- calcium- and silicon-codoped wurtzite AlN, with 16.7% and 16.7% of cation sites occupied, respectively, (0001) film, 0% biaxial strain, one Al32Ca8Si8N48 SQS: r²SCAN+rVV10 (remark: this method missed its lab check) electromechanical coupling kt² 3.6 %